Calculations on an O atom (bonded to 2 Ga and 1 Zn; 2.28 Å from the defect) at an O vacancy holding one H (charge -1; as H on metal; the missing O was bonded to 2 In, 1 Ga and 1 Zn; nearest metals In at 1.9 Å, Ga at 1.9 Å, Zn at 2.0 Å, In at 2.7 Å and Ga at 3.6 Å) in non-crystalline InGaZnO4 formed by cooling at 270 kelvin per picosecond with r²SCAN (remark: not checked against measurements; a learned potential made the glass; it may ionize in a larger cell; metals trap two of the electrons, and in HSE06 such forms are almost never as stable as charge +1; without the cell's charged background, about 0.2 eV higher per unit of positive charge; with the core hole its sign may differ) yield an initial-state O 1s binding-energy shift (relative to its element's mean in the defect-free film) of 0.14 eV and an initial-state O 1s binding-energy shift (relative to the same atom without the defect) of 0.07 eV.